Simulation summary

NpHI2 in Cm by r2SCAN+rVV10 shifted to the HSE06 gap -> refractive index at long wavelengths 2.26, electronic permittivity 5.10, refractive index at 589 nm 2.35, birefringence at long wavelengths 0.025, birefringence at 589 nm 0.045, Abbe number 15
CuZnBr4 in I-4 by r2SCAN+rVV10 -> site moments (Cu) 0.51 μB, site moments (Br) 0.08 μB
CaLa2F8 in C2/m by r2SCAN -> bulk over shear modulus 2.19, longitudinal sound speed 5.17 km/s, transverse sound speed 2.76 km/s, mean sound speed 3.08 km/s, Debye temperature 386 K, minimum lattice thermal conductivity 1.1 W/(m K)
Y3Mg3PdCuAl in P-6 by r2SCAN -> wavelength (dip in reflectance) 670 nm, reflectance (dip in reflectance) 59 %
C23H32N4 in P1 by r2SCAN+rVV10 -> distance to the next valence band 0.07 eV
CaLa2NiPt8 in R-3m by r2SCAN -> states at the Fermi level 0.55 per eV per atom
Sc2Rh4Pt2B in I4/mmm by r2SCAN -> mean Bader basin volume (Sc) 9.6 Å³, mean Bader basin volume (Rh) 16.6 Å³, mean Bader basin volume (Pt) 19.1 Å³, mean Bader basin volume (B) 5.4 Å³
CsCl-type ErAu, 197Au Mössbauer spectrum by r2SCAN -> quadrupole splitting (Au) 0.00 mm/s